{"compound": "CH3NHC adsorbed on Si-terminated CoSi2(111)", "method": "RPBE//rev-vdW-DF2", "remark": "the same calculation in rev-vdW-DF2 missed its lab check", "formation energy (against CH4(g), NH3(g) and H2(g)) [eV]": 3.15}
{"compound": "F on O's site in amorphous InGaZnO4 (cooled at 3 K/ps)", "system": "at an O site originally bonded to Ga at 1.85 Å, Zn at 1.97 Å, Zn at 2.14 Å, In at 2.21 Å, Fermi level at the conduction band minimum, against ½F2 and ½O2", "method": "HISS", "remark": "a learned potential made the glass; not checked against measurements; one site in one model; includes a lasting rearrangement of the glass", "formation energy (charge -1) [eV]": 0.64}